Simulation summary

DFT (r2SCAN) predicts that ZnGa3ON3 (P1) has an effective mass mn* for electrons 14° away from [1−11] of 0.19 mₑ and an effective electron mass m*e (⊥ to that direction) of 0.18 mₑ.